Cu4PdTi (#216) by DFT (r2SCAN) -> spectral reflectance R(λ) at 450 nm 53 %, spectral reflectance R(λ) at 550 nm 58 %, spectral reflectance R(λ) at 633 nm 51 %, spectral reflectance R(λ) at 650 nm 51 %
C2H10MoN2O10S2 (C2/c) by r2SCAN+U+rVV10 -> electron effective mass m* 12.00 m0
Cs3Sb (caesium antimonide) (#194) by r2SCAN+rVV10 shifted to the HSE06 gap -> calculated absorption edge offset above Eg 0.34 eV, direct absorption onset at α = 10 μm⁻¹ 1.45 eV, α at 589 nm (direct transitions only) 15 per μm, ideal PCE at 0.5 μm absorber thickness (direct transitions only) 14.2 %
GaIn2Se4 (#121) by r2SCAN+rVV10 -> bare conduction-electron plasma energy Ep 3.13 eV, smallest principal Drude plasma energy ħω_p 2.21 eV, lowest bulk plasmon energy 1.21 eV, energy width of the transparent range above the plasmon 0.00 eV, opaque-surface solar absorptance α_sol 72 %, fraction of daylight transmitted by a 10-nm-thick film 75 %
C2H2Cs2N10 (P212121) by hybrid DFT (HSE06) -> calculated band-gap energy 5.4 eV
Cu6OF11 (#1) by DFT (r2SCAN) -> occupation n_3d per Cu atom 9.1, copper 3d band centre (filled states only, valence band top at zero) -2.34 eV, occupation n_2p per O atom 5.0, oxygen 2p band centre (filled states only, valence band top at zero) -2.68 eV, occupation n_2p per F atom 5.7, fluorine 2p band centre (filled states only, valence band top at zero) -4.52 eV
BaSrSi4 (C2221) by hybrid DFT (HSE06) -> calculated smallest direct gap 0.22 eV, calculated SOC-corrected band gap 0.09 eV, calculated smallest same-k valence-to-conduction gap with SOC 0.21 eV
Y3Lu5O12 (#24) by DFT (r2SCAN) -> Pugh's ratio B/G 2.22, speed of longitudinal sound waves 5.72 km s⁻¹, transverse speed of sound 3.03 km s⁻¹, average sound speed v_avg 3.39 km s⁻¹, Debye characteristic temperature 416 K, minimum lattice thermal conductivity κ_min 1.1 W/m·K
Sc3CaSe4 (#65) by DFT (r2SCAN) -> Sc–Se nearest-neighbor distance 2.72 Å, Ca–Se nearest-neighbor distance 2.84 Å
RbI4Br (#2) by r2SCAN+rVV10 -> magnitude of the Br quadrupole coupling constant 221 MHz, highest Br NQR frequency 113 MHz
ScTiRh (P4/nmm) by DFT (r2SCAN) -> magnitude of the Ti quadrupole coupling constant 5.36 MHz, highest Ti NQR frequency 1.15 MHz, electric field gradient Vzz at Rh -0.56 ×10²¹ V/m², (Vxx − Vyy)/Vzz at the Rh site 0.00
CdCeI6 (#162) by r2SCAN+rVV10 -> ΔE_hull 62 meV atom⁻¹, E_coh 2.84 eV atom⁻¹, density 5.09 g/cm^3, spin-orbit-corrected formation energy per atom -1.033 eV atom⁻¹